Computed values

formula & space group & case & theory & remark & defect formation energy [eV] \\
\hline
ordered Ge1.5Si1.5N4 & C2 & Cu_{i}[0] center, 28-atom cell, from the pure elements & DFT-r2SCAN & doubtful: it includes the strain energy of another functional's geometry & 6.85 \\